Within r2SCAN, a sheet of Pt6TeSe10S (remark: doubtful: it includes the strain energy of another functional's geometry) is found to have an alloy formation energy referenced to the corresponding Pt3Se5S and Pt3TeSe5 sheets of -0.357 meV/atom.